Simulation summary

Crystal & Symmetry & Functional & u$_{rms}$(Ti) along a at 298 K [Å] & RMS atomic displacement (Ti, b axis, 298 K) [Å] & rms thermal displacement of Ti atoms parallel to c at 298 K [Å] & u$_{rms}$(As) along a at 298 K [Å] & RMS atomic displacement (As, b axis, 298 K) [Å] & rms thermal displacement of As atoms parallel to c at 298 K [Å] \\
\hline
TiAsTe & Immm, orthorhombic & DFT (r2SCAN) & 0.069 & 0.069 & 0.065 & 0.074 & 0.070 & 0.078 \\